Calculated properties

formula, space group, theory, result
ZnZrF₆, "Fm3̄m, #225", r2SCAN, d_NN(Zr–F) 2.01 Å; d_NN(Zn–F) 2.02 Å
Li₂MnGe₃O₈, "R3̄m, #166", r2SCAN+U, d_NN(Ge–O) 1.89 Å; d_NN(Li–O) 1.92 Å; d_NN(Mn–O) 2.16 Å
TmAgTe2, P-3m1, r2SCAN+rVV10, d_NN(Ag–Te) 3.01 Å; d_NN(Tm–Te) 3.04 Å
YbO2, C2/m, r2SCAN, shortest O–O distance 1.48 Å; d_NN(Yb–O) 2.21 Å
MoO(P₂O₇), "P2₁/c, #14", r2SCAN, d_NN(P–O) 1.45 Å; d_NN(Mo–O) 1.65 Å
K₂SnBr₆, "P2₁/c, #14", r2SCAN+rVV10, d_NN(Sn–Br) 2.62 Å; d_NN(K–Br) 3.30 Å
LiZr₂(PO₄)₃, "P2₁/c, #14", r2SCAN, d_NN(P–O) 1.52 Å; d_NN(Li–O) 1.96 Å; d_NN(Zr–O) 2.01 Å
Zr₅Ir₆Zn, "Immm, #71", r2SCAN, d_NN(Zr–Ir) 2.73 Å; d_NN(Ir–Zn) 2.79 Å
HfGaAl, "Cmmm, #65", r2SCAN, d_NN(Hf–Al) 2.79 Å; shortest Ga–Ga distance 2.83 Å
K₃TaTe₂S₂, "Fmm2, #42", r2SCAN+rVV10, d_NN(Ta–S) 2.25 Å; d_NN(Ta–Te) 2.65 Å; d_NN(K–S) 3.18 Å
AgPuO3, Pnma, r2SCAN+U, d_NN(Pu–O) 2.08 Å; d_NN(Ag–O) 2.26 Å
FrOH·H₂O, "Amm2, #38", r2SCAN, d_NN(O–H) 0.97 Å; d_NN(Fr–O) 3.31 Å
Zr₅CN₄, "I4/m, #87", r2SCAN, d_NN(Zr–C) 2.28 Å; d_NN(Zr–N) 2.29 Å
Ca₃Ag₈Bi, "R3m, #160", r2SCAN, shortest Ag–Ag distance 2.80 Å; d_NN(Ca–Ag) 3.20 Å; d_NN(Ag–Bi) 3.31 Å
Cu₄SiP₁₀, "R3m, #160", r2SCAN, shortest P–P distance 2.16 Å; d_NN(Cu–P) 2.18 Å; d_NN(Si–P) 2.50 Å
Y₂Co₅B₂, "Cmcm, #63", r2SCAN, d_NN(Co–B) 2.00 Å; shortest Co–Co distance 2.48 Å; d_NN(Y–Co) 2.85 Å
La₃Pt₂Ga₄, "C2/m, #12", r2SCAN, d_NN(Pt–Ga) 2.62 Å; d_NN(La–Ga) 3.04 Å; d_NN(La–Pt) 3.05 Å
K₂YGaI₆, "R3, #146", r2SCAN+rVV10, d_NN(Y–I) 3.02 Å; d_NN(Ga–I) 3.18 Å; d_NN(K–I) 3.46 Å
Y2Pd3Au2, C2/m, r2SCAN, d_NN(Y–Pd) 2.85 Å; d_NN(Pd–Au) 2.91 Å
C₂H₃AgN₆O₂, "P2₁/c, #14", r2SCAN+rVV10, d_NN(C–H) 1.09 Å; d_NN(O–N) 1.25 Å; shortest N–N distance 1.29 Å; d_NN(C–N) 1.34 Å; d_NN(Ag–N) 2.26 Å
Y₂Pd₄GaGe₃, "P4̄m2, #115", r2SCAN, d_NN(Pd–Ge) 2.42 Å; d_NN(Pd–Ga) 2.51 Å; d_NN(Y–Ge) 3.19 Å
La₃Ni₄Ga₇, "C2/m, #12", r2SCAN, d_NN(Ni–Ga) 2.40 Å; d_NN(La–Ni) 2.80 Å
CoNi2Sn4, C2/m, r2SCAN, d_NN(Co–Sn) 2.51 Å; shortest Ni–Ni distance 2.63 Å
FrPuF₆, "R3̄, #148", r2SCAN+U, d_NN(Pu–F) 2.06 Å; d_NN(Fr–F) 3.17 Å
MnRu₂, "C2/m, #12", r2SCAN, d_NN(Mn–Ru) 2.60 Å; shortest Ru–Ru distance 2.62 Å
NaNpPd₂P₂, "P3̄m1, #164", r2SCAN, d_NN(Pd–P) 2.37 Å; d_NN(Np–P) 2.97 Å; d_NN(Na–Pd) 3.06 Å
VNi₃, "Pmmn, #59", r2SCAN, shortest Ni–Ni distance 2.45 Å; d_NN(V–Ni) 2.46 Å
Hf₆RuRh₅, "Cmmm, #65", r2SCAN, d_NN(Hf–Rh) 2.79 Å; d_NN(Hf–Ru) 2.81 Å
EuPdPtAl₂, "P4/nmm, #129", r2SCAN, d_NN(Pt–Al) 2.50 Å; d_NN(Pd–Al) 2.51 Å; d_NN(Eu–Pt) 3.31 Å
Sr₃P₆O₆N₈, "P3̄, #147", r2SCAN, d_NN(P–O) 1.53 Å; d_NN(P–N) 1.60 Å; d_NN(Sr–O) 2.62 Å
LaCo2Ru, R3m, r2SCAN, shortest Co–Co distance 2.44 Å; d_NN(Co–Ru) 2.45 Å; d_NN(La–Co) 2.82 Å
Nb₂FeAu, "P4/mmm, #123", r2SCAN, d_NN(Nb–Fe) 2.64 Å; shortest Au–Au distance 2.91 Å